{"formula": "interstitial O2 in a-InGaZnO4 (cooling rate 270 K/ps)", "case": "charge 0, as a triplet O2 molecule, with O bonded to In at 2.57 Å, and O bonded to no metal", "xc": "r2SCAN meta-GGA", "remark": "a learned potential made the glass", "O-O bond length [Å]": 1.208, "highest harmonic wavenumber of the defect's atoms, with the host held [cm-1]": 1555, "mean Bader charge of that O [e]": -0.04}
{"formula": "amorphous SiO2 with 4.1 OH per nm²", "case": "MoF6 adsorbed on a full inhibitor layer of butylphosphonic acid (bound by BuPO3H2 + OH* → PC4H10O3* + H2O; 3.4 per nm²), 1.45 nm² cell", "xc": "rev-vdW-DF2//r²SCAN+rVV10", "remark": "not checked against measurements; one patch of a glass that a learned potential made; the slab has a lower form", "molecular adsorption energy (negative if bound) [eV]": -0.51}